Calculated properties

compound	space group	case	functional	remark	result
clean β-Si3N4(0001) slab	-	band of the umbrella of CH3 bonded to N (4 modes per cell) at the reacting site after the step Hf(NEtMe)4 → Hf(NEtMe)3* + NEtMe*, supercell cross-section 1.5 nm²	rev-vdW-DF2	such values missed their lab check in r2SCAN+rVV10; the product may have lower forms	intensity-weighted band centre (harmonic) 1387 cm^-1
quartz (silicon(IV) oxide)	P3221	O_{i}–O_{i} complex, charge -2, C1 symmetry, local vibrational mode: the only one found about its light atoms, shared by the defect's O and O, in a phonon gap	RPBE at r2SCAN's lattice	its lab check passed, but had no case like this; further local modes may be missing	harmonic vibrational frequency 884 cm^-1
H-passivated Si(100)-2×1 surface made up of H–Si–Si–H dimers	-	band of the bend of SiH bonded to three Si (10 modes per cell) at the reacting site before the step Si-H* + MoCl5 → Si-MoCl4* + HCl, supercell cross-section 1.2 nm²	rev-vdW-DF2	-	intensity-weighted band centre (harmonic) 595 cm^-1
hydroxylated m-HfO2(-111) surface (OH coverage: 2.3 nm⁻² terminal, 2.3 nm⁻² bridging)	-	band of the skeletal bend at Hf bonded to five O (mixed with the Hf-O stretch of O bonded to C and two Hf; the lower in wavenumber of 2 such; 2 modes per cell) at the reacting site after the step O-H* + Hf(OMe)4 → O-Hf(OMe)3* + MeOH, supercell cross-section 1.3 nm²	PBEsol	such values missed their lab check in r2SCAN+rVV10; the product may have lower forms; less sure, as it couples to atoms that were held	intensity-weighted band centre (harmonic) 328 cm^-1
α-aluminium oxide	R-3c	Va_{Al}–H_{i} complex, charge -2, C1 symmetry, local vibrational mode: the 3rd highest of 3, a bend or wag of H across its bond to O	HSE06 at r2SCAN's lattice	-	harmonic vibrational frequency 932 cm^-1
H-terminated 4H-SiC(000-1) with bilayer steps	-	band of the bend of SiH bonded to three C (4 modes per cell) at the reacting site before the step H* + H* → H2(g) (at two neighbouring atoms of a step's edge (Si-H and Si-H); with very narrow terraces), supercell cross-section 2.6 nm²	PBEsol	less sure, as it couples to atoms that were held	intensity-weighted band centre (harmonic) 760 cm^-1